Calculated properties

Na6OSe2 in P-3m1; r2SCAN meta-GGA (remark: without LO-TO splitting); maximum zone-center phonon frequency (no LO-TO splitting) 400 cm^-1
KLa2RuO6 in C2/m; SevenNet-l3i5 (machine-learned potential) (remark: not the ground state; without LO-TO splitting); maximum zone-center phonon frequency (no LO-TO splitting) 635 cm^-1
VAu in P4/nmm, on the lattice of TiAu; r2SCAN meta-GGA (remark: doubtful; without LO-TO splitting); maximum zone-center phonon frequency (no LO-TO splitting) 241 cm^-1
AgTaCl6 in R-3, +1.5% biaxial strain in the (0001) plane, other dimensions held; PET-OMAD-S+D3(BJ) (machine-learned potential) (remark: without LO-TO splitting); maximum zone-center phonon frequency (no LO-TO splitting) 370 cm^-1
Ru2Al3 in I4/mmm, +1.12% shear strain between [100] and [001]; r2SCAN meta-GGA (remark: without LO-TO splitting); maximum zone-center phonon frequency (no LO-TO splitting) 417 cm^-1
Hf2C in P-31m; HSE06 hybrid DFT (remark: without LO-TO splitting); maximum zone-center phonon frequency (no LO-TO splitting) 567 cm^-1
Ti3AlC in Pm-3m, +2.25% uniaxial strain along [110]; HSEsol (remark: without LO-TO splitting); maximum zone-center phonon frequency (no LO-TO splitting) 743 cm^-1
ordered Ga0.8Al0.2N in Imm2; r2SCAN meta-GGA (remark: without LO-TO splitting); maximum zone-center phonon frequency (no LO-TO splitting) 740 cm^-1
V3Mo2 in R-3m, at 3 GPa; DFT (PBEsol) (remark: without LO-TO splitting); maximum zone-center phonon frequency (no LO-TO splitting) 283 cm^-1
H2HgNCl in Pmma, -0.5% uniaxial strain along [010]; DFT-LDA (remark: without LO-TO splitting); maximum zone-center phonon frequency (no LO-TO splitting) 3118 cm^-1
ZrTiNbN3 in P3m1; HSE06 hybrid DFT (remark: without LO-TO splitting); maximum zone-center phonon frequency (no LO-TO splitting) 569 cm^-1
rhombohedral Bi2Te3 in R-3m, -3.6% uniaxial strain along [1-100], other dimensions held; HSE06+D3 (remark: without LO-TO splitting); maximum zone-center phonon frequency (no LO-TO splitting) 153 cm^-1; vs lab value: unstrained Bi2Te3 (R-3m): highest zone-centre phonon 134 cm⁻¹ (single crystal, 298 K, A1g Raman mode, bulk, Raman spectroscopy)
YZrP2 in R-3m; DFT (PBEsol) (remark: without LO-TO splitting); maximum zone-center phonon frequency (no LO-TO splitting) 345 cm^-1
CaMn2As2 in P-3m1, +3% biaxial strain in the (0001) plane; HSE06 hybrid DFT (remark: not the ground state; without LO-TO splitting); maximum zone-center phonon frequency (no LO-TO splitting) 211 cm^-1
CsMgZn3P3 in Pmm2; MACE-MPA-0 (machine-learned potential) (remark: without LO-TO splitting); maximum zone-center phonon frequency (no LO-TO splitting) 359 cm^-1
NaRbSeO4 in I-4; SevenNet-0 (machine-learned potential) (remark: without LO-TO splitting); maximum zone-center phonon frequency (no LO-TO splitting) 816 cm^-1
Mg4Ag3In in P4/mmm; HSE06 hybrid DFT (remark: without LO-TO splitting); maximum zone-center phonon frequency (no LO-TO splitting) 248 cm^-1
MgZrTiO5 in Cmc2_1; r2SCAN meta-GGA (remark: without LO-TO splitting); maximum zone-center phonon frequency (no LO-TO splitting) 755 cm^-1
SrAuSi in P-6m2; PET-OMat-S (machine-learned potential) (remark: without LO-TO splitting); maximum zone-center phonon frequency (no LO-TO splitting) 279 cm^-1
Hg4SiGe3Te4 in P3m1, -2.25% biaxial strain in the (0001) plane, other dimensions held; r2SCAN meta-GGA (remark: without LO-TO splitting); maximum zone-center phonon frequency (no LO-TO splitting) 233 cm^-1
Ca2AlGaSb2O10 in C2; MACE-MPA-0 (machine-learned potential) (remark: without LO-TO splitting); maximum zone-center phonon frequency (no LO-TO splitting) 813 cm^-1
Mo3Sb in Pm-3n; r2SCAN meta-GGA (remark: without LO-TO splitting); maximum zone-center phonon frequency (no LO-TO splitting) 244 cm^-1
K2H6GeO6 in R-3; r2SCAN meta-GGA (remark: without LO-TO splitting); maximum zone-center phonon frequency (no LO-TO splitting) 3599 cm^-1
InAlS3 in R3c; r2SCAN meta-GGA (remark: without LO-TO splitting); maximum zone-center phonon frequency (no LO-TO splitting) 369 cm^-1